{"compound": "V2SiO4", "space_group": "Pmma, orthorhombic", "method": "r²SCAN+U", "bulk modulus [GPa]": 193}
{"compound": "YScAl2O6", "space_group": "Pmn21", "method": "r²SCAN", "bulk modulus [GPa]": 219}
{"compound": "Mg3B2I12", "space_group": "P-3, trigonal", "method": "r²SCAN", "bulk modulus [GPa]": 8}
{"compound": "CaLaMnNbO6", "space_group": "P21", "method": "r²SCAN+U", "bulk modulus [GPa]": 148}